Simulation summary

PET-OMat-S+D3(BJ) (machine-learned potential) run on CdMg2S2Se (space group R3m) (remark: without LO-TO splitting) finished: ω_max(Γ) = 344 cm^-1
r²SCAN run on Zn2SnSiO6 (space group R3), +2.4% biaxial strain in the (11-20) plane (remark: without LO-TO splitting) finished: ω_max(Γ) = 743 cm^-1
r²SCAN run on Cu2BiAlOSe3 (space group P1) (remark: without LO-TO splitting) finished: ω_max(Γ) = 755 cm^-1
MACE-MPA-0 (machine-learned potential) run on TaZrMo4 (space group F-43m) (remark: without LO-TO splitting) finished: ω_max(Γ) = 235 cm^-1
r²SCAN run on HgZn3S2Se2 (space group Pm), uniaxially strained by +1% along [100] (remark: without LO-TO splitting) finished: ω_max(Γ) = 317 cm^-1
GGA-PBEsol run on MgCdS2 (space group R3m) (remark: without LO-TO splitting) finished: ω_max(Γ) = 335 cm^-1
rev-vdW-DF2 run on Ti2Rh (space group I4/mmm), uniaxially strained by -3% along [001] (remark: without LO-TO splitting) finished: ω_max(Γ) = 347 cm^-1
DFT-LDA run on stannous oxide (space group Pca21) (remark: without LO-TO splitting) finished: ω_max(Γ) = 511 cm^-1